Calculations on the point defect Pb<sub>Ir</sub> in A15 Nb<sub>3</sub>Ir (1/8 substitution) with r2SCAN yield a near-Fermi-level density of states (DOS, window half-width ≈ 0.4 eV) of 0.777 states/eV per atom. With rMS-RPBEl, we obtain for the point defect V<sub>Mo</sub><sup>0</sup> in YZrMo<sub>4</sub> in F-43m, no. 216 (simulation box of 24 atoms) a near-Fermi-level density of states (DOS, window half-width ≈ 0.4 eV) of 0.996 states/eV per atom.